Relaxed structures from a DFT study of Co(acac)3 adsorbed on Si-terminated CoSi2(111) precovered with 4.0 Si per nm²

They can include metastable forms and reference structures, such as a clean host or a free molecule. Learned potentials proposed many of the starting structures, and made any amorphous part.

A slab (C15Co49H21O6Si102, net moment 0.8 μB), relaxed in rev-vdW-DF2 with the first 72 atoms held:
193
Lattice="13.1029 0 0 -6.5515 11.3475 0 0 0 32.5" pbc="T T F"
Si 4.368 0 6
Si 10.919 0 6
Si 1.092 1.891 6
Si 7.643 1.891 6
Si -2.184 3.783 6
Si 4.368 3.783 6
Si 1.092 5.674 6
Si 7.643 5.674 6
Si -2.184 7.565 6
Si 4.368 7.565 6
Si -5.46 9.456 6
Si 1.092 9.456 6
Co 2.184 0 6.772
Co 8.735 0 6.772
Co -1.092 1.891 6.772
Co 5.46 1.891 6.772
Co 2.184 3.783 6.772
Co 8.735 3.783 6.772
Co -1.092 5.674 6.772
Co 5.459 5.674 6.772
Co -4.368 7.565 6.772
Co 2.184 7.565 6.772
Co -1.092 9.456 6.772
Co 5.459 9.456 6.772
Si 0 0 7.544
Si 6.551 0 7.544
Si 3.276 1.891 7.544
Si 9.827 1.891 7.544
Si 0 3.783 7.544
Si 6.551 3.783 7.544
Si -3.276 5.674 7.544
Si 3.276 5.674 7.544
Si 0 7.565 7.544
Si 6.551 7.565 7.544
Si -3.276 9.456 7.544
Si 3.276 9.456 7.544
Si 2.184 0 9.088
Si 8.735 0 9.088
Si -1.092 1.891 9.088
Si 5.46 1.891 9.088
Si 2.184 3.783 9.088
Si 8.735 3.783 9.088
Si -1.092 5.674 9.088
Si 5.459 5.674 9.088
Si -4.368 7.565 9.088
Si 2.184 7.565 9.088
Si -1.092 9.456 9.088
Si 5.459 9.456 9.088
Co 0 0 9.861
Co 6.551 0 9.861
Co 3.276 1.891 9.861
Co 9.827 1.891 9.861
Co 0 3.783 9.861
Co 6.551 3.783 9.861
Co -3.276 5.674 9.861
Co 3.276 5.674 9.861
Co 0 7.565 9.861
Co 6.551 7.565 9.861
Co -3.276 9.456 9.861
Co 3.276 9.456 9.861
Si 4.368 0 10.633
Si 10.919 0 10.633
Si 1.092 1.891 10.633
Si 7.643 1.891 10.633
Si -2.184 3.783 10.633
Si 4.368 3.783 10.633
Si 1.092 5.674 10.633
Si 7.643 5.674 10.633
Si -2.184 7.565 10.633
Si 4.368 7.565 10.633
Si -5.46 9.456 10.633
Si 1.092 9.456 10.633
Si 6.565 0.022 12.185
Si 3.273 1.899 12.181
Si 9.818 1.893 12.177
Si -0.022 3.795 12.184
Si 6.556 3.774 12.177
Si -3.273 5.679 12.177
Si 3.261 5.678 12.19
Si 0.003 7.567 12.173
Si 6.574 7.552 12.184
Si -3.274 9.459 12.172
Si 3.284 9.458 12.18
Si -6.541 11.337 12.19
Co 4.368 0.018 12.931
Co 10.918 -0.001 12.931
Co 1.091 1.906 12.928
Co 4.365 3.781 12.931
Co -2.18 7.569 12.93
Co 4.381 7.572 12.927
Co 1.11 9.465 12.93
Co 7.654 1.91 12.991
Co 10.89 3.787 12.952
Co 7.66 5.649 12.95
Co 1.075 5.677 12.971
Co -5.447 9.443 12.971
Si -1.085 9.465 13.649
Si 2.188 0.001 13.697
Si 8.747 0.013 13.722
Si 5.465 1.908 13.72
Si 12.007 1.894 13.671
Si 2.174 3.79 13.71
Si -1.114 5.681 13.736
Si 5.463 5.671 13.669
Si -4.35 7.548 13.731
Si 2.182 7.568 13.698
Si 5.47 9.453 13.706
Si 8.737 3.785 13.81
Si 4.386 0.048 15.24
Si 1.124 1.864 15.23
Si 4.322 3.791 15.232
Si -2.153 7.614 15.245
Si 4.328 7.58 15.228
Si 1.127 9.494 15.239
Si 4.398 11.314 15.232
Si 7.668 1.933 15.323
Si 10.914 3.755 15.253
Si 1.029 5.681 15.307
Si 7.62 5.654 15.25
Si -5.424 9.404 15.305
Co -1.055 1.863 15.941
Co 5.416 5.692 15.939
Co -1.046 9.528 15.905
Co 8.774 0.018 16.032
Co 5.455 1.931 16.029
Co 2.148 3.782 16.022
Co -1.161 5.694 16.048
Co -4.319 7.509 16.04
Co 2.159 7.579 15.997
Co 5.476 9.427 16.017
Co -4.343 11.331 15.995
Co 8.744 3.802 16.221
Si 6.574 0.037 16.643
Si 3.261 5.681 16.612
Si -6.537 11.337 16.615
Si 3.271 1.9 16.672
Si 0 7.641 16.74
Si -3.208 9.49 16.713
Si 3.286 9.456 16.673
Si 9.912 1.823 16.759
Si 0.002 3.735 16.761
Si 6.446 3.82 16.755
Si 9.823 5.67 16.799
Si 6.508 7.544 16.754
Si -1.338 4.868 18.338
Si 8.148 6.969 18.346
Si 9.834 3.402 18.486
Si 7.853 4.556 18.472
Si -1.03 7.12 18.81
Si -3.11 8.32 18.75
H 2.001 7.362 18.966
H -5.047 10.518 19.05
H 1.403 5.747 19.353
H 7.22 0.759 19.482
H 1.788 0.781 19.763
C 1.835 6.66 19.802
C -4.625 11.051 19.917
H 4.115 1.316 20.12
C -3.196 10.704 20.13
H 2.805 6.404 20.246
O -2.926 9.367 20.193
C 4.353 0.268 20.307
H 6.394 1.992 20.445
O -0.31 7.615 20.393
C 6.78 0.964 20.477
C -0.858 11.313 20.73
C 0.916 7.247 20.815
H -5.195 10.727 20.806
H 7.577 0.867 21.225
H 8.547 5.483 21.286
O -0.525 10.246 21.328
Co -1.64 8.771 21.682
O -2.594 7.192 21.812
C 1.329 7.395 22.116
C 8.789 5.688 22.342
H 2.35 7.065 22.312
C -3.699 7.056 22.458
H 9.519 4.926 22.655
H 7.878 5.593 22.944
O -2.782 9.839 22.853
C -4.325 8.056 23.212
O -0.562 8.335 23.242
C 0.611 7.882 23.251
C -3.843 9.37 23.379
H 7.848 7.792 23.713
H -4.844 11.246 23.662
C -4.614 10.34 24.243
C 1.322 7.856 24.582
H 2.155 8.578 24.57
H -5.545 9.909 24.629
H 1.754 6.865 24.779
H -3.982 10.653 25.088
H 0.625 8.128 25.382

A slab (C15Co49H21O6Si102, net moment 0.2 μB), relaxed in rev-vdW-DF2 with the first 72 atoms held:
193
Lattice="13.1029 0 0 -6.5515 11.3475 0 0 0 32.5" pbc="T T F"
Si 4.368 0 6
Si 10.919 0 6
Si 1.092 1.891 6
Si 7.643 1.891 6
Si -2.184 3.783 6
Si 4.368 3.783 6
Si 1.092 5.674 6
Si 7.643 5.674 6
Si -2.184 7.565 6
Si 4.368 7.565 6
Si -5.46 9.456 6
Si 1.092 9.456 6
Co 2.184 0 6.772
Co 8.735 0 6.772
Co -1.092 1.891 6.772
Co 5.46 1.891 6.772
Co 2.184 3.783 6.772
Co 8.735 3.783 6.772
Co -1.092 5.674 6.772
Co 5.459 5.674 6.772
Co -4.368 7.565 6.772
Co 2.184 7.565 6.772
Co -1.092 9.456 6.772
Co 5.459 9.456 6.772
Si 0 0 7.544
Si 6.551 0 7.544
Si 3.276 1.891 7.544
Si 9.827 1.891 7.544
Si 0 3.783 7.544
Si 6.551 3.783 7.544
Si -3.276 5.674 7.544
Si 3.276 5.674 7.544
Si 0 7.565 7.544
Si 6.551 7.565 7.544
Si -3.276 9.456 7.544
Si 3.276 9.456 7.544
Si 2.184 0 9.088
Si 8.735 0 9.088
Si -1.092 1.891 9.088
Si 5.46 1.891 9.088
Si 2.184 3.783 9.088
Si 8.735 3.783 9.088
Si -1.092 5.674 9.088
Si 5.459 5.674 9.088
Si -4.368 7.565 9.088
Si 2.184 7.565 9.088
Si -1.092 9.456 9.088
Si 5.459 9.456 9.088
Co 0 0 9.861
Co 6.551 0 9.861
Co 3.276 1.891 9.861
Co 9.827 1.891 9.861
Co 0 3.783 9.861
Co 6.551 3.783 9.861
Co -3.276 5.674 9.861
Co 3.276 5.674 9.861
Co 0 7.565 9.861
Co 6.551 7.565 9.861
Co -3.276 9.456 9.861
Co 3.276 9.456 9.861
Si 4.368 0 10.633
Si 10.919 0 10.633
Si 1.092 1.891 10.633
Si 7.643 1.891 10.633
Si -2.184 3.783 10.633
Si 4.368 3.783 10.633
Si 1.092 5.674 10.633
Si 7.643 5.674 10.633
Si -2.184 7.565 10.633
Si 4.368 7.565 10.633
Si -5.46 9.456 10.633
Si 1.092 9.456 10.633
Si 6.559 0.018 12.179
Si 3.279 1.897 12.179
Si 9.828 1.919 12.177
Si 0.001 3.794 12.174
Si 6.566 3.803 12.177
Si -3.28 5.683 12.171
Si 3.254 5.676 12.187
Si -0.025 7.558 12.181
Si 6.567 7.565 12.171
Si -3.276 9.441 12.174
Si 3.279 9.464 12.175
Si -6.527 11.319 12.192
Co 4.362 0.003 12.923
Co 10.917 0.012 12.914
Co 1.098 1.899 12.92
Co -2.174 3.817 12.946
Co 4.366 3.783 12.934
Co 4.376 7.575 12.914
Co 1.099 9.46 12.919
Co 7.649 1.91 12.96
Co 1.066 5.677 12.98
Co 7.662 5.697 12.981
Co -2.21 7.55 12.994
Co -5.431 9.416 13.019
Si -1.084 9.463 13.648
Si 2.189 0.001 13.695
Si 8.744 0.017 13.698
Si -1.086 1.897 13.656
Si 5.465 1.906 13.7
Si 2.172 3.785 13.711
Si 8.745 3.797 13.734
Si 5.454 5.676 13.658
Si 2.176 7.57 13.678
Si 5.462 9.462 13.684
Si -1.099 5.686 13.801
Si 8.745 7.543 13.847
Si 4.386 0.045 15.215
Si 1.111 1.857 15.22
Si -2.145 3.77 15.232
Si 4.321 3.772 15.241
Si 4.325 7.576 15.196
Si 1.131 9.501 15.217
Si 4.387 11.329 15.21
Si 7.653 1.917 15.284
Si 1.049 5.678 15.313
Si 7.615 5.677 15.291
Si -2.186 7.597 15.303
Si -5.413 9.38 15.357
Co -1.073 1.862 15.928
Co 5.396 5.671 15.916
Co -1.05 9.508 15.902
Co 8.768 0.025 16.01
Co 5.445 1.905 16.008
Co 2.145 3.765 16.023
Co 8.744 3.79 16.039
Co 2.192 7.587 15.973
Co 5.462 9.457 15.976
Co -4.356 11.333 15.991
Co -1.113 5.72 16.205
Co 8.774 7.466 16.405
Si 0.005 0.001 16.621
Si 6.577 0.029 16.628
Si 3.24 5.673 16.621
Si 3.287 9.474 16.637
Si 9.889 1.845 16.744
Si 3.265 1.888 16.667
Si 6.487 3.781 16.713
Si 6.369 7.576 16.698
Si 0.076 7.67 16.698
Si -3.181 9.577 16.717
Si 0.013 3.684 16.765
Si 9.86 5.544 16.758
Si 7.711 6.716 18.328
Si 9.597 3.524 18.371
Si -1.348 4.643 18.417
Si -3.121 8.008 18.389
Si -1.031 6.912 18.606
Si 7.505 4.433 18.718
H 3.377 7.771 19.084
H 5.521 2.321 19.221
H -5.179 10.021 19.308
H 7.126 1.84 19.779
O 7.786 7.395 19.906
C 6.128 2.155 20.129
C -4.135 8.273 20.082
C 3.188 7.677 20.167
C -4.581 9.726 20.185
H -3.699 10.383 20.222
H 2.656 6.724 20.309
O 6.798 4.469 20.39
H 2.548 8.509 20.484
O 5.244 6.641 20.646
H 5.681 1.337 20.707
C 4.497 7.651 20.902
C 6.215 3.398 20.953
H -5.173 9.884 21.097
C -3.254 7.78 21.16
H -2.366 8.392 21.337
Co 6.946 6.373 21.396
C 4.836 8.681 21.795
O 8.662 5.836 21.938
C -3.41 6.655 21.931
H 4.109 9.476 21.95
C 5.705 3.42 22.226
O 7.035 7.952 22.404
C 6.046 8.764 22.494
H 5.252 2.49 22.568
H -2.008 5.222 22.686
C -2.336 6.25 22.909
H -1.465 6.915 22.858
O 6.17 5.648 22.966
C 5.698 4.496 23.158
H 5.598 10.735 23.281
H -5.79 10.221 23.438
C 6.267 9.889 23.476
H -2.74 6.249 23.933
H 4.001 4.003 24.381
C 5.066 4.252 24.505
H 6.076 9.516 24.494
H 5.545 3.396 25.002
H 5.163 5.145 25.131

A slab (C15Co49H21O6Si102, net moment 2.9 μB), relaxed in rev-vdW-DF2 with the first 72 atoms held:
193
Lattice="13.1029 0 0 -6.5515 11.3475 0 0 0 32.5" pbc="T T F"
Si 4.368 0 6
Si 10.919 0 6
Si 1.092 1.891 6
Si 7.643 1.891 6
Si -2.184 3.783 6
Si 4.368 3.783 6
Si 1.092 5.674 6
Si 7.643 5.674 6
Si -2.184 7.565 6
Si 4.368 7.565 6
Si -5.46 9.456 6
Si 1.092 9.456 6
Co 2.184 0 6.772
Co 8.735 0 6.772
Co -1.092 1.891 6.772
Co 5.46 1.891 6.772
Co 2.184 3.783 6.772
Co 8.735 3.783 6.772
Co -1.092 5.674 6.772
Co 5.459 5.674 6.772
Co -4.368 7.565 6.772
Co 2.184 7.565 6.772
Co -1.092 9.456 6.772
Co 5.459 9.456 6.772
Si 0 0 7.544
Si 6.551 0 7.544
Si 3.276 1.891 7.544
Si 9.827 1.891 7.544
Si 0 3.783 7.544
Si 6.551 3.783 7.544
Si -3.276 5.674 7.544
Si 3.276 5.674 7.544
Si 0 7.565 7.544
Si 6.551 7.565 7.544
Si -3.276 9.456 7.544
Si 3.276 9.456 7.544
Si 2.184 0 9.088
Si 8.735 0 9.088
Si -1.092 1.891 9.088
Si 5.46 1.891 9.088
Si 2.184 3.783 9.088
Si 8.735 3.783 9.088
Si -1.092 5.674 9.088
Si 5.459 5.674 9.088
Si -4.368 7.565 9.088
Si 2.184 7.565 9.088
Si -1.092 9.456 9.088
Si 5.459 9.456 9.088
Co 0 0 9.861
Co 6.551 0 9.861
Co 3.276 1.891 9.861
Co 9.827 1.891 9.861
Co 0 3.783 9.861
Co 6.551 3.783 9.861
Co -3.276 5.674 9.861
Co 3.276 5.674 9.861
Co 0 7.565 9.861
Co 6.551 7.565 9.861
Co -3.276 9.456 9.861
Co 3.276 9.456 9.861
Si 4.368 0 10.633
Si 10.919 0 10.633
Si 1.092 1.891 10.633
Si 7.643 1.891 10.633
Si -2.184 3.783 10.633
Si 4.368 3.783 10.633
Si 1.092 5.674 10.633
Si 7.643 5.674 10.633
Si -2.184 7.565 10.633
Si 4.368 7.565 10.633
Si -5.46 9.456 10.633
Si 1.092 9.456 10.633
Si 6.564 0.022 12.186
Si 3.272 1.9 12.181
Si 9.818 1.89 12.177
Si -0.021 3.796 12.184
Si 6.557 3.774 12.176
Si -3.273 5.677 12.177
Si 3.264 5.68 12.19
Si 0.005 7.568 12.171
Si 6.573 7.554 12.184
Si -3.276 9.461 12.172
Si 3.285 9.459 12.182
Si -6.541 11.34 12.19
Co 4.366 0.02 12.933
Co 1.092 1.907 12.929
Co 4.366 3.781 12.931
Co 10.89 3.783 12.949
Co 7.66 5.65 12.948
Co -2.18 7.571 12.923
Co 4.381 7.574 12.931
Co 1.11 9.466 12.934
Co 4.368 11.346 12.934
Co 7.654 1.909 12.992
Co 1.08 5.678 12.968
Co -5.45 9.447 12.97
Si -1.086 9.466 13.646
Si 2.186 0.003 13.703
Si 8.749 0.014 13.724
Si 5.465 1.91 13.721
Si 12.008 1.893 13.676
Si 2.176 3.79 13.709
Si -1.112 5.682 13.72
Si 5.464 5.672 13.67
Si -4.35 7.551 13.723
Si 2.184 7.569 13.704
Si 5.47 9.454 13.714
Si 8.737 3.785 13.808
Si 4.381 0.053 15.242
Si 1.122 1.87 15.233
Si 4.322 3.795 15.233
Si 10.917 3.752 15.249
Si 7.622 5.658 15.248
Si -2.15 7.618 15.236
Si 4.328 7.582 15.234
Si 1.128 9.494 15.246
Si 4.403 11.316 15.237
Si 7.669 1.936 15.325
Si 1.036 5.682 15.302
Si -5.424 9.412 15.306
Co -1.053 1.865 15.948
Co 5.417 5.693 15.938
Co -1.05 9.533 15.899
Co 8.774 0.02 16.033
Co 5.456 1.936 16.029
Co 2.151 3.786 16.021
Co -1.156 5.691 16.02
Co -4.311 7.518 16.024
Co 2.161 7.58 16.007
Co 5.478 9.43 16.027
Co -4.348 11.343 16.004
Co 8.749 3.805 16.218
Si 6.572 0.04 16.639
Si 3.261 5.685 16.627
Si -6.532 11.339 16.642
Si 3.272 1.905 16.678
Si -0.005 7.637 16.725
Si -3.215 9.507 16.717
Si 3.286 9.459 16.679
Si 9.914 1.827 16.76
Si 0.003 3.742 16.759
Si 6.452 3.825 16.757
Si -3.269 5.676 16.785
Si 6.512 7.544 16.753
Si -1.319 4.915 18.329
Si 8.172 6.956 18.314
Si 9.86 3.435 18.464
Si 7.859 4.556 18.48
Si -1.052 7.183 18.788
Si -3.154 8.37 18.772
H 1.83 6.362 19.311
H 8.434 0.671 19.442
H -5.672 10.415 19.721
H 6.791 1.306 19.815
C 7.594 0.635 20.149
H 3.083 7.398 20.052
H 2.488 9.727 20.092
C 2.05 7.043 20.151
O -0.23 7.802 20.212
C 1.078 8.167 20.181
C 1.429 9.487 20.195
O -3.305 9.296 20.269
C 0.511 10.588 20.322
O -0.706 10.461 20.636
C -5.374 10.366 20.785
C -4.447 9.227 20.992
H -4.841 11.306 21.003
H 7.953 0.996 21.129
H 1.939 6.458 21.08
H 6.833 10.29 21.414
H 8.747 5.08 21.67
Co -1.502 8.952 21.689
O -2.508 7.203 21.808
C 8.401 8.135 21.778
C -3.751 7.085 22.017
H 7.418 8.053 22.242
C 8.865 5.761 22.532
O -0.047 8.538 22.927
O -2.474 10.096 22.939
H 7.891 5.84 23.031
H 9.611 5.318 23.205
C 0.076 9.072 24.085
C -2.025 10.441 24.087
H 3.56 0.996 24.248
H 2.204 8.904 24.255
C -0.827 9.981 24.666
C 3.664 0.075 24.842
C 1.311 8.66 24.85
H 1.306 7.568 24.988
H -3.897 11.003 24.964
H -0.581 10.359 25.658
H 4.074 0.326 25.828
H 1.384 9.147 25.829

A slab (C15Co49H21O6Si102, net moment 1 μB), relaxed in rev-vdW-DF2 with the first 72 atoms held:
193
Lattice="13.1029 0 0 -6.5515 11.3475 0 0 0 32.5" pbc="T T F"
Si 4.368 0 6
Si 10.919 0 6
Si 1.092 1.891 6
Si 7.643 1.891 6
Si -2.184 3.783 6
Si 4.368 3.783 6
Si 1.092 5.674 6
Si 7.643 5.674 6
Si -2.184 7.565 6
Si 4.368 7.565 6
Si -5.46 9.456 6
Si 1.092 9.456 6
Co 2.184 0 6.772
Co 8.735 0 6.772
Co -1.092 1.891 6.772
Co 5.46 1.891 6.772
Co 2.184 3.783 6.772
Co 8.735 3.783 6.772
Co -1.092 5.674 6.772
Co 5.459 5.674 6.772
Co -4.368 7.565 6.772
Co 2.184 7.565 6.772
Co -1.092 9.456 6.772
Co 5.459 9.456 6.772
Si 0 0 7.544
Si 6.551 0 7.544
Si 3.276 1.891 7.544
Si 9.827 1.891 7.544
Si 0 3.783 7.544
Si 6.551 3.783 7.544
Si -3.276 5.674 7.544
Si 3.276 5.674 7.544
Si 0 7.565 7.544
Si 6.551 7.565 7.544
Si -3.276 9.456 7.544
Si 3.276 9.456 7.544
Si 2.184 0 9.088
Si 8.735 0 9.088
Si -1.092 1.891 9.088
Si 5.46 1.891 9.088
Si 2.184 3.783 9.088
Si 8.735 3.783 9.088
Si -1.092 5.674 9.088
Si 5.459 5.674 9.088
Si -4.368 7.565 9.088
Si 2.184 7.565 9.088
Si -1.092 9.456 9.088
Si 5.459 9.456 9.088
Co 0 0 9.861
Co 6.551 0 9.861
Co 3.276 1.891 9.861
Co 9.827 1.891 9.861
Co 0 3.783 9.861
Co 6.551 3.783 9.861
Co -3.276 5.674 9.861
Co 3.276 5.674 9.861
Co 0 7.565 9.861
Co 6.551 7.565 9.861
Co -3.276 9.456 9.861
Co 3.276 9.456 9.861
Si 4.368 0 10.633
Si 10.919 0 10.633
Si 1.092 1.891 10.633
Si 7.643 1.891 10.633
Si -2.184 3.783 10.633
Si 4.368 3.783 10.633
Si 1.092 5.674 10.633
Si 7.643 5.674 10.633
Si -2.184 7.565 10.633
Si 4.368 7.565 10.633
Si -5.46 9.456 10.633
Si 1.092 9.456 10.633
Si 6.565 0.022 12.185
Si 3.273 1.9 12.181
Si 9.819 1.89 12.177
Si -0.021 3.796 12.184
Si 6.558 3.776 12.177
Si -3.273 5.678 12.177
Si 3.264 5.679 12.19
Si 0.003 7.567 12.171
Si 6.574 7.553 12.184
Si -3.276 9.46 12.173
Si 3.285 9.458 12.181
Si -6.54 11.337 12.19
Co 4.365 0.02 12.931
Co 1.092 1.906 12.928
Co 4.367 3.782 12.93
Co 10.89 3.783 12.948
Co -2.181 7.57 12.925
Co 4.382 7.572 12.93
Co 1.11 9.464 12.933
Co 4.369 11.344 12.932
Co 7.655 1.909 12.99
Co 1.078 5.678 12.969
Co 7.661 5.652 12.951
Co -5.448 9.444 12.973
Si -1.087 9.467 13.645
Si 2.186 0.003 13.701
Si 8.749 0.013 13.722
Si 5.466 1.909 13.719
Si 12.008 1.893 13.672
Si 2.177 3.79 13.709
Si -1.114 5.681 13.723
Si 5.464 5.672 13.67
Si -4.349 7.55 13.734
Si 2.184 7.568 13.703
Si 5.471 9.452 13.712
Si 8.737 3.785 13.808
Si 4.382 0.054 15.238
Si 1.123 1.869 15.23
Si 4.323 3.795 15.233
Si 10.914 3.751 15.248
Si -2.15 7.616 15.238
Si 4.329 7.581 15.233
Si 1.128 9.494 15.243
Si 4.402 11.313 15.235
Si 7.668 1.933 15.322
Si 1.035 5.681 15.304
Si 7.624 5.658 15.252
Si -5.421 9.408 15.309
Co -1.054 1.863 15.942
Co 5.418 5.692 15.939
Co -1.051 9.533 15.898
Co 8.774 0.017 16.031
Co 5.456 1.934 16.027
Co 2.152 3.785 16.02
Co -1.158 5.687 16.025
Co -4.305 7.515 16.045
Co 2.162 7.579 16.006
Co 5.479 9.428 16.026
Co -4.348 11.343 16.002
Co 8.745 3.799 16.218
Si 6.571 0.039 16.637
Si 3.261 5.684 16.629
Si -6.533 11.34 16.634
Si 3.273 1.904 16.677
Si -0.002 7.638 16.716
Si -3.213 9.515 16.718
Si 3.287 9.458 16.678
Si 9.914 1.823 16.756
Si 0.004 3.737 16.754
Si 6.451 3.822 16.756
Si -3.271 5.664 16.789
Si 6.51 7.542 16.754
Si -1.318 4.887 18.334
Si 8.149 6.944 18.329
Si 9.853 3.422 18.465
Si 7.853 4.542 18.487
Si -3.148 8.329 18.735
Si -1.057 7.156 18.761
H 1.795 6.384 19.327
H -5.518 10.042 19.306
H 8.387 0.666 19.446
H 6.737 1.308 19.761
C 7.531 0.647 20.134
H 3.01 7.417 20.129
H 2.411 9.736 20.112
C 1.976 7.054 20.185
O -0.311 7.815 20.202
C 1 8.177 20.195
C 1.35 9.497 20.211
O -3.195 9.19 20.345
C 0.445 10.605 20.334
C -5.385 10.181 20.395
H -4.962 11.191 20.528
O -0.775 10.513 20.667
C -4.43 9.191 20.948
H 6.739 10.118 20.885
H 7.862 1.039 21.113
H 1.839 6.454 21.1
Co -1.65 9.074 21.584
C -4.705 8.293 21.933
H 8.681 5.369 22.311
H 7.376 8.234 22.308
O -2.483 7.58 22.412
C -3.731 7.379 22.465
O -0.205 8.871 22.736
O -2.6 10.482 22.674
C 8.905 6.104 23.104
H 3.721 1.702 23.42
C -2.011 11.085 23.622
H 7.978 6.259 23.673
H 2.168 9.406 23.71
C 0.042 9.658 23.722
H 9.689 5.692 23.75
C 3.808 0.928 24.198
C -0.752 10.727 24.155
C 1.337 9.346 24.429
H 2.786 0.632 24.474
H 1.309 8.313 24.807
H -0.375 11.314 24.991
H 4.315 1.354 25.072
H 1.528 10.031 25.263
